Calculated properties

BaBiMn3AlO7 (space group P31c) | HSE06 | E_f: -2.15 eV atom⁻¹
Zr4C3H2 (space group R-3m) | r2SCAN | V/N: 11.8 Å³/atom
Ti2Ga3N (space group P-3m1) | r²SCAN+rVV10 | E_f: -0.86 eV atom⁻¹
Ni9Al6Si10 (space group Imm2) | PBEsol | magnetization M: 0.00 Bohr magnetons per atom
Hf16Ta4TlC16Sb8 (space group P-3m1), element: Sb | r²SCAN+rVV10, calibrated | ¹²¹Sb isomer shift: -2.25 mm/s
VReSi4 (space group C2/m) | r2SCAN | density ρ: 7.65 g/cc | energy above the convex hull of competing phases: -7 meV/atom | cohesive energy per atom: 5.58 eV atom⁻¹ | DOS(EF): 0.12 per eV per atom
(10-11)-oriented Ga8Si48Te7 surface (space group R3m) | r²SCAN+D4 (remark: perhaps lowered by a distortion) | γ_surf: 1.22 J m-2
(100)-oriented Rb2PdH4 surface (space group P4_2/mnm) | r2SCAN | γ_surf: 0.21 J m-2